reaction CuH* + H* → Cu* + H2* on Al-terminated θ-CuAl2(001) | optB88-vdW//rev-vdW-DF2 (remark: this method puts whole depositions too far uphill; the surface itself rearranges) | reaction energy with each species adsorbed separately 0.39 eV
a-InGaZnO₄ with an OH site density of 6.9 sites/nm², reaction C3H9OSi* + H* → C3H10OSi at a full inhibitor layer of (dimethylamino)trimethylsilane (bound by SiMe3(NMe2) + H* → SiC3H9* + C2H7N; 3.4 per nm²), 1.16 nm² cell | optB88-vdW//r2SCAN+rVV10 (remark: r2SCAN+rVV10 missed its lab check on layers' densities and losses; one patch of a glass that a learned potential made; the slab has a lower form) | ΔE_rxn to the adsorbed products 1.14 eV | ΔE_rxn to the separated products 2.71 eV | desorption energy E_des of the gas-phase product 1.58 eV
surface step C₂H₄* + O* → CH₂CH* + OH* on the (110) face of tungsten | optB88-vdW//rev-vdW-DF2 (remark: not checked against measurements) | reaction energy with each species adsorbed separately 0.66 eV
reaction AlH(acac)* → Al(acac)* + H* on Ru(0001), acac: acetylacetonate | r2SCAN+rVV10//rev-vdW-DF2 (remark: this method puts whole depositions too far uphill) | reaction energy with each species adsorbed separately -0.22 eV
CH₃CH(CH₂)CH₃ transfer from adsorbed Ti(CH₃CH(CH₂)CH₃)I3 to the Al-terminated Al₃Ti(110) surface to leave adsorbed TiI₃ | rev-vdW-DF2 (remark: this method puts whole depositions too far uphill) | reaction energy with each species adsorbed separately -0.05 eV
a-SiO₂ with an OH site density of 4.1 sites/nm², reaction O-H* + MoCp2H2 → O-MoH(C5H5)2* + H2 (MoCp2H2 = bis(cyclopentadienyl)dihydridomolybdenum) at a full inhibitor layer of bis(dimethylamino)dimethylsilane (bound by SiMe2(NMe2)2 + H* → SiC4H12N* + C2H7N; 2.1 per nm²), less one molecule per cell,, 1.45 nm² cell | r2SCAN+rVV10 (remark: not checked against measurements; one patch of a glass that a learned potential made; the reference layer relaxed to a lower form; the slab has a lower form) | reaction energy from the separated reactants to the adsorbed products -0.20 eV | net reaction energy with reactants and products at infinite separation -0.12 eV
the reaction Zn(C2H5)F* → ZnF* + C2H5* on Ir(111) | rev-vdW-DF2 (remark: this method puts whole depositions too far uphill) | reaction energy with each species adsorbed separately -0.78 eV
BCl* + H* -> HCl* + B* step on the Cu(111) slab | optB88-vdW//rev-vdW-DF2 (remark: not checked against measurements) | reaction energy with each species adsorbed separately 2.15 eV
hydrogen-passivated (2×1) reconstruction of the silicon (001) surface, outside the reaction site, reaction GeH3* + H* → GeH2* + H2(g) (elimination from an adsorbed fragment; the group's H leaves with the other site's H) at neighbouring atoms of two dimers in one row (Ge-GeH3 and Ge-H), 2.36 nm² cell | RPBE//r2SCAN+rVV10 (remark: not checked against measurements) | ΔE_rxn (separated products) 0.65 eV | reaction energy, final state = products on the surface before desorption 0.64 eV | desorption energy E_des (gaseous product) 0.01 eV
the reaction Al(CH3)I2* → AlI2* + CH3* on Al/Sc-terminated Al3Sc(111) | r2SCAN+rVV10//rev-vdW-DF2 (remark: this method puts whole depositions too far uphill) | reaction energy with each species adsorbed separately 0.40 eV
amorphous HfO2 with 6.7 OH per nm², reaction O-[C3H9Si]* + HfI4 → O-HfI3* + [C3H9Si]I at a full inhibitor layer of (dimethylamino)trimethylsilane (bound by SiMe3(NMe2) + H* → SiC3H9* + C2H7N; 2.5 per nm²), 1.19 nm² cell | rev-vdW-DF2//r2SCAN+rVV10 (remark: not checked against measurements; one patch of a glass that a learned potential made) | net reaction energy with reactants and products at infinite separation -0.25 eV
amorphous Ta2O5 with 4.7 OH per nm², reaction O-H* + Ru(tmm)(CO)3 → O-Ru(CO)3(tmm·H)* (Ru(tmm)(CO)3 = tricarbonyl(trimethylenemethane)ruthenium), 1.27 nm² cell | r2SCAN+rVV10 (remark: not checked against measurements; one patch of a glass that a learned potential made; the slab has a lower form) | reaction energy from the separated reactants to the adsorbed products -0.92 eV
SrTiO₃ in the amorphous state, reaction Ti-O + H2O → Ti-OH + H-O of one molecule with one Ti-O bond, at one 1.8 Å bond picked for a low transition state, with the attacked Ti bonded to 5 O, and the leaving O to 1 Ti and 3 Sr at angles of 100°, 100° and 106° to the bond | r2SCAN+rVV10 (remark: this method missed its lab check on reaction energies; a learned potential made the glass; other bonds change too; the search is unsure in glasses with a metal; the attacked bond doesn't fully break) | energy change on reaction, starting from the free gas and the gas-free glass (negative when favoured) -0.81 eV
the reaction NH3* + I* → NH2* + HI* on Rh(111) | RPBE//rev-vdW-DF2 (remark: not checked against measurements) | reaction energy with each species adsorbed separately 2.13 eV
hydroxylated monoclinic ZrO₂ (1̄11) surface with a bridging OH density of 4.5 nm⁻², reaction MoCl5 → MoCl4* + Cl* at a full inhibitor layer of acetylacetone (enol) (bound by Hacac + OH* → C5H7O2* + H2O; 3.0 per nm²), 1.33 nm² cell | optB88-vdW//r2SCAN+rVV10 (remark: not checked against measurements) | reaction energy from the separated reactants to the adsorbed products 0.22 eV
HCl* + O* → OH* + Cl* on the Si-terminated PtSi(011) surface (b < a < c) | rev-vdW-DF2 (remark: not checked against measurements; the surface itself rearranges) | reaction energy with each species adsorbed separately -2.36 eV
reaction Ti(NH2)(Cp)* → Ti(Cp)* + NH2* on N/Ti-terminated TiN(100) | RPBE//rev-vdW-DF2 (remark: this method puts whole depositions too far uphill) | reaction energy with each species adsorbed separately 1.19 eV
decomposition of adsorbed CHCHCCHC to adsorbed CHCCHC and adsorbed CH on the Ni(111) surface | rev-vdW-DF2 (remark: not checked against measurements) | reaction energy with each species adsorbed separately 0.18 eV
fluorinated β-phase Ga₂O₃(010) with 11.6 F per square nanometre, ligand transfer F* + SiHCl(CH3)2 → Cl* + SiHF(CH3)2, which hands Cl to a top Ga atom (originally bonded to 3 F and 2 O), 1.37 nm² cell | ωB97M-V//r2SCAN+rVV10 (remark: not checked against measurements; the ligand ends on another atom; the surface is metastable, as it has a lower form) | reaction energy ΔE = E(separated products) − E(separated reactants) -0.75 eV
the reaction HCOOH* → COOH* + H* on Mo(110) precovered with 8.9 Cl per nm², 1.12 nm² cell | RPBE//rev-vdW-DF2 (remark: not checked against measurements; the layer rearranges into a higher form than its reference, and a lower one may exist) | reaction energy with each species adsorbed separately 1.34 eV
reaction Ir(Cp)* → Ir(cyclo[CCHCHCHCH])* + H* on Al/Ir-terminated IrAl(110) | rev-vdW-DF2 (remark: this method puts whole depositions too far uphill) | reaction energy with each species adsorbed separately 0.19 eV
elementary step AlH₂(CH₃O)* + * → AlH₂* + CH₃O* on Al-terminated Al₃Ta(110) | optB88-vdW//rev-vdW-DF2 (remark: this method puts whole depositions too far uphill) | reaction energy with each species adsorbed separately 0.68 eV
CH₃N(CH₃)CH₂CHN(CH₃)CH₃ transfer from adsorbed Co(CH₃N(CH₃)CH₂CHN(CH₃)CH₃)Cl₂ to the Si-terminated CoSi₂(111) surface to leave adsorbed CoCl₂ | RPBE//rev-vdW-DF2 (remark: this method puts whole depositions too far uphill; a bond is so stretched that an adsorbate may be little more than its pieces) | reaction energy with each species adsorbed separately -0.46 eV
fluorinated wz-ZnO(101̄0), 11.9 F nm⁻², ligand transfer F* + Al(C2H5)3 → C2H5* + AlF(C2H5)2, which hands C2H5 to a top Zn atom (originally bonded to 4 F and 1 O), 1.34 nm² cell | HSE06-D3(BJ)//r2SCAN+rVV10 (remark: not checked against measurements; its electronic state is in doubt; the surface is metastable, as it has a lower form) | reaction energy to the adsorbed products, referenced to the separated reactants, excluding desorption -2.22 eV | desorption energy of the product molecule 1.71 eV
CH₂NH₂(a) → CH₂(a) + NH₂(a) on the Si-terminated (111) surface of TiSi₂ with the C54 structure | RPBE//rev-vdW-DF2 (remark: not checked against measurements) | reaction energy with each species adsorbed separately -0.38 eV
acac* → CH₃C(O)CHC(CH₂)O* + H* step on the Co/Si-terminated (100) facet of CoSi, acac: acetylacetonate | rev-vdW-DF2 (remark: not checked against measurements) | reaction energy with each species adsorbed separately 0.12 eV
reaction Rh(cyclo[CCHCHCHCH])* → Rh* + cyclo[CCHCHCHCH]* on Si-terminated MnP-type RhSi(011) (axes b < a < c) | rev-vdW-DF2 (remark: this method puts whole depositions too far uphill) | reaction energy with each species adsorbed separately 1.17 eV
reaction C2H6* → 2 CH3* on Mo/N-terminated β-Mo2N(001) | optB88-vdW//rev-vdW-DF2 (remark: not checked against measurements) | reaction energy with each species adsorbed separately 0.05 eV
otherwise adsorbate-free GaN(101̄0) surface, reaction Cl* + H* → HCl(g) (recombinative desorption) at two bonded surface atoms (Ga-Cl and N-H), 1.32 nm² cell | ωB97M-V//r2SCAN+rVV10 (remark: not checked against measurements) | ΔE_rxn (separated products) 3.22 eV
the reaction CH2NH* → CH2N* + H* on Si-terminated hexagonal MoSi2(10-11) | optB88-vdW//rev-vdW-DF2 (remark: not checked against measurements) | reaction energy with each species adsorbed separately 0.11 eV
clean Si0.5Ge0.5(001)-2×1, strained to the lattice of Si (−2.0%), reaction C (adatom) + Si (top layer) → C (top layer) + Si (adatom) (an adatom's exchange into the top layer), 2.36 nm² cell | RPBE//r2SCAN+rVV10 (remark: not checked against measurements; one random arrangement of the alloy) | E_rxn -0.37 eV
Si(110) covered by a monolayer of hydrogen (one atom bound to each uppermost Si), reaction Si-H* + AsH3 → Si-AsH2* + H2, 1.25 nm² cell | rev-vdW-DF2//r2SCAN+rVV10 (remark: not checked against measurements) | reaction energy from the separated reactants to the adsorbed products -0.43 eV | net reaction energy with reactants and products at infinite separation -0.38 eV | desorption energy E_des of the gas-phase product 0.05 eV